First-principles data

Task: estimate the LAK on r2SCAN geometries result for an O atom (bonded to 1 In and 3 Zn at 1.95 to 2.11 Å) in amorphous InGaZnO_x (In/Ga/Zn molar ratio 1/1/2) (non-defective cell, melt-quench realization 4) (remark: such values missed their lab check; a learned potential made the glass).
Answer: NQCC C_Q for ¹⁷O -2.71 MHz

Task: estimate the harmonic transition-state theory on rev-vdW-DF2 result for the reaction acac* → CH3C(O)CHC(CH2)O* + H* on Si-terminated CoSi2(111) (acac: acetylacetonate) (remark: this method missed its lab check on barriers).
Answer: log10 of the forward rate coefficient in s⁻¹ at 200 °C 6.9, log10 of the forward rate coefficient in s⁻¹ at 300 °C 7.7, log10 of the forward rate coefficient in s⁻¹ at 400 °C 8.3 and common logarithm of the rate constant of the back reaction in s⁻¹ per site, at 300 °C and unit coverages 5.6

Q: What does hybrid DFT (HSE06) give for the Cu_Ti defect in anatase TiO₂ (-2 charge state, S = 1/2, near-C2v symmetry)?
A: The spin population summed over all Cu atoms is 0.79 electrons, the spin population summed over all O atoms is 0.18 electrons and the spin population summed over all Ti atoms is 0.04 electrons.

Task: estimate the PBE0-D3(BJ)/SMD//B3LYP-D4 result for the cleavage of the Ga–P bond by HBr in water for the GaCl₂(H₂O)-PH₂ cluster model of GaP (via initial addition of the incoming ligand to the metal, 1 M etchant as a preformed complex, 3 added explicit waters) (remark: this method missed its lab check; includes the metal's uptake of water; the metal may hold too few waters).
Answer: Gibbs free energy of the reactant complex relative to the separated reactants at 25 °C 6.2 kJ mol⁻¹, free energy of TS1 (H transfer) relative to isolated reactants at 25 °C 26.5 kJ mol⁻¹, Gibbs energy of the first intermediate relative to the separated reactants (with the bond whole and no new group other than water on the metal, 25 °C) 2.6 kJ/mol, ΔG(separated reactants → transition state 2) for forming the Ga–Br bond at 25 °C 15.7 kJ mol⁻¹, Gibbs energy of the 2nd intermediate with respect to the infinitely separated reactants at 25 °C (bond retained, new group other than water coordinated to the metal) -5.8 kJ mol⁻¹ and Gibbs energy ΔG of the post-reactive complex relative to the reactants at infinite separation (25 °C) -22.8 kJ mol⁻¹

Task: estimate the DFT (r2SCAN) result for an O vacancy in amorphous In-Ga-Zn oxide (In:Ga:Zn = 4:2:3) (168-atom sample no. 5, Fermi level at the conduction band minimum, against ½O2) (remark: a learned potential made the glass; not checked against measurements).
Answer: minimum formation energy among the sites for charge +2 1.84 eV and minimum formation energy among the sites for charge 0 2.66 eV

Q: What does HSE06 on r2SCAN+rVV10 geometries give for a free-standing (010) film of 6 cation layers cut from monoclinic (P21/c) Hf0.5Zr0.5O2 (Hf and Zr in alternate planes, with 3 H2O taken up on each face per 27 Å² cell) (remark: this method missed its lab check; some molecules are loosely bound and turn easily; sensitive to the arrangement of H; the k-mesh can miss a band edge)?
A: The ionisation energy I from bulk E_v at the face with higher E_vac is 6.54 eV and the ionisation potential from the bulk valence band maximum at the lower-vacuum-level face is 6.46 eV.

Q: What does transition-state theory on optB88-vdW//r2SCAN+rVV10 give for the reaction [C2H5O]* + HfCp(NMe2)3 → NMe2* + [C2H5O]Hf(C5H5)(NMe2)2 (HfCp(NMe2)3 = (cyclopentadienyl)tris(dimethylamido)hafnium) at a full inhibitor layer of ethanol (bound by EtOH → C2H5O* + ½ H2; 4.7 per nm²), less one molecule per cell, on Cu (111), bare (10 Pa gas pressure, 1.48 nm² cell) (remark: not checked against measurements; from a constrained structure, not a true saddle; with estimated vibrations)?
A: The log10(r_net / s⁻¹) per site at 150 °C, competing reactions neglected is 2.1, the log10(r_net / s⁻¹) per site at 250 °C, competing reactions neglected is 1.2 and the log10(r_net / s⁻¹) per site at 350 °C, competing reactions neglected is 0.6.

Q: What does DFT (r2SCAN) give for an O atom (bonded to 2 In, 1 Ga and 1 Zn; 2.61 Å from the defect) at an O vacancy holding one H (charge +1; as H on metal; the missing O was bonded to 1 In, 2 Ga and 1 Zn; nearest metals Ga at 1.9 Å, Zn at 2.1 Å, In at 2.3 Å, Ga at 2.5 Å and Ga at 2.9 Å) in InGaZnO₄ in the amorphous state (remark: such values missed their lab check; a learned potential made the glass)?
A: The NQCC C_Q for ¹⁷O is 5.62 MHz and the EFG asymmetry parameter η is 0.57.

Task: estimate the PBE0-D3(BJ)//ωB97X-D3(BJ) result for the gas-phase dissociative electron attachment e⁻ + CHFI → CHI + F⁻ (remark: not checked against measurements; a ground state's spin is unsure).
Answer: E_th (thermochemical, 0 K) 1.80 eV

Task: estimate the DFT (r2SCAN) result for the Cuᵢ defect in W₂N [I4₁/amd] (remark: not checked against measurements; the host's order may not be its lowest; the ideal crystal is unstable in this method; it pushes an atom of N off its site).
Answer: dissolution energy of Cu, referenced to bulk Cu 4.22 eV

Q: What does RPBE ΔSCF on r2SCAN+rVV10 geometries give for a surface Ti atom (bonded to 5 N, and to O of the adsorbate; 0.1 Å below the adsorbate-free surface's top heavy atom) beside intact adsorbed acetic acid on bare TiN(100) surface (at a coverage of 0.86/nm²) (remark: its lab check passed, but had no case like this; its calibration, in a metal, may not carry over)?
A: The Ti 2p3/2 binding energy (referenced to the Fermi level, calibrated to one measured line) is 454.91 eV.

Task: estimate the transition-state theory on HSE06-D3(BJ)//r2SCAN+rVV10 result for the reaction SiMe2(tBu)(NMe2) → SiMe2(tBu)* + NMe2* (SiMe2(tBu)(NMe2) = (tert-butyl)(dimethylamino)dimethylsilane) on amorphous Al2O3 with 7.2 OH per nm² (1.11 nm² cell, gas at 10 Pa) (remark: r2SCAN+rVV10 missed its lab check on sticking probabilities; a lower path may exist; one patch of a glass that a learned potential made; other bonds change too; the slab has a lower form; with estimated vibrations).
Answer: log10 of the first-order rate constant for reaction of the adsorbed species, in s⁻¹, at 250 °C -11.5